Calculated properties

Within LDA, MgMnCu4Zn2 (P4/mmm) (+3% biaxial strain in the (100) plane) is found to have a net magnetic moment μ of 0.00 Bohr magnetons per atom.
AlB2-type CrB2 (biaxially strained by -1.5% in the (0001) plane) was studied in vdW-DF-cx, where its net magnetic moment μ equals 0.26 Bohr magnetons per atom.
Within HSE, VKSe2O8 (C2/m, monoclinic) is found to have a net magnetic moment μ of 0.17 Bohr magnetons per atom.
Within LDA, AlCo2Mn (Fm-3m, cubic) (biaxially strained by +1.6% in the (110) plane) is found to have a net magnetic moment μ of 1.00 Bohr magnetons per atom. Measurements on unstrained AlCo2Mn (Fm-3m) find a saturation moment per atom of 1 μB.
Fe2TlTe3 (Cmcm) (spins up-down-up-down) was studied in HSE, where its net magnetic moment μ equals 0.00 Bohr magnetons per atom.
C15 Co2Y (biaxially strained by -1.6% in the (111) plane) was studied in PBEsol+SOC, where its net magnetic moment μ equals 0.49 Bohr magnetons per atom. In the lab, unstrained Co2Y (amorphous) shows a saturation moment per atom of 1.07 μB (approximate, moment per Co atom).
cubic ReK2Cl6 (under uniaxial strain of -1.5% in the [001] direction) was studied in TASK (remark: not the ground state), where its net magnetic moment μ equals 0.33 Bohr magnetons per atom.
Within r²SCAN, NiMn2PdPt2Ru2 (C2/m, monoclinic) (in the unit cell of Fe2Pt2PdMn2Ni) is found to have a net magnetic moment μ of 1.25 Bohr magnetons per atom.
Within r²SCAN, Cu5NiIr4 (P3m1, trigonal) is found to have a net magnetic moment μ of 0.08 Bohr magnetons per atom.
Within r²SCAN, Fe2NiB (I-4) (+1% uniaxial strain along [001], other dimensions held) is found to have a net magnetic moment μ of 1.39 Bohr magnetons per atom.
Pt4Co5Ti (P4/mmm, tetragonal) was studied in TM, where its net magnetic moment μ equals 0.94 Bohr magnetons per atom.
Within HSE, Ni2Pt2Fe3Mn3 (P4mm, tetragonal) (at 6 GPa) is found to have a net magnetic moment μ of 2.27 Bohr magnetons per atom.
MnIrCoPb (F-43m) (on the lattice of MnIrCoGe) was studied in GGA-PBEsol, where its net magnetic moment μ equals 1.25 Bohr magnetons per atom.
Ni3Mn (Pmmn, orthorhombic) was studied in GGA-PBEsol, where its net magnetic moment μ equals 1.11 Bohr magnetons per atom. In the lab, Ni3Mn (Cu3Au(L1_2) type, ordered, Pm-3m) shows a saturation moment per atom of 1.1 μB (extrapolated to 0 K, highest reported value).
Within PBEsol+SOC, Mn2Ag2NiO6 (R-3, rhombohedral) (remark: not the ground state) is found to have a net magnetic moment μ of 0.73 Bohr magnetons per atom.
Within PBEsol+SOC, RuPd6Fe (P4/mmm, tetragonal) (remark: doubtful) is found to have a net magnetic moment μ of 0.30 Bohr magnetons per atom.
Within LDA, AuIrMnV (Pmmm, orthorhombic) (remark: doubtful) is found to have a net magnetic moment μ of 0.40 Bohr magnetons per atom.
Within MS0, AuNiF6 (R-3) is found to have a net magnetic moment μ of 0.12 Bohr magnetons per atom.
MnFe5Pt6 (Cmmm) was studied in GGA-PBEsol (remark: not the ground state), where its net magnetic moment μ equals 1.65 Bohr magnetons per atom.
Within HISS, Ru3Ge (Pm-3m, cubic) is found to have a net magnetic moment μ of 1.09 Bohr magnetons per atom.
Within r²SCAN, In3Fe (P42/mnm, tetragonal) (in the unit cell of RuIn3) is found to have a net magnetic moment μ of 0.52 Bohr magnetons per atom.
Within r2SCAN+rVV10, Pt2Co5Ir (Amm2, orthorhombic) is found to have a net magnetic moment μ of 1.42 Bohr magnetons per atom.
Within r²SCAN, NiCo2Ir12 (I4/m, tetragonal) (biaxially strained by -0.8% in the (001) plane) is found to have a net magnetic moment μ of 0.41 Bohr magnetons per atom.
NiFe2 (P-3m1, trigonal) (biaxially strained by -3% in the (11-20) plane) was studied in GGA-PBEsol, where its net magnetic moment μ equals 1.69 Bohr magnetons per atom.
GaAlV6 (P-4m2, tetragonal) (biaxially strained by -0.5% in the (001) plane) was studied in GGA-PBEsol, where its net magnetic moment μ equals 0.13 Bohr magnetons per atom.
InFeIr2 (Fm-3m) was studied in PBEsol+SOC, where its net magnetic moment μ equals 1.05 Bohr magnetons per atom.
CrMo2HfN4 (P3m1, trigonal) was studied in r²SCAN, where its net magnetic moment μ equals 0.34 Bohr magnetons per atom.
Within GGA-PBEsol, PdPt2Co5 (R3m, rhombohedral) (FM state) is found to have a net magnetic moment μ of 1.21 Bohr magnetons per atom.
Co6NiGe (P-6m2, hexagonal) (biaxially strained by +1.5% in the (0001) plane) was studied in r²SCAN, where its net magnetic moment μ equals 1.37 Bohr magnetons per atom.
Within mTASK, SnMnCl6 (P312, trigonal) (in the unit cell of MgSnCl6) is found to have a net magnetic moment μ of 0.62 Bohr magnetons per atom.
Within OFR2, Co8Ge (I4/mmm, tetragonal) is found to have a net magnetic moment μ of 1.30 Bohr magnetons per atom.
AlRuCrHf (F-43m, cubic) (biaxially strained by +0.8% in the (111) plane) was studied in r2SCAN+SOC, where its net magnetic moment μ equals 0.75 Bohr magnetons per atom.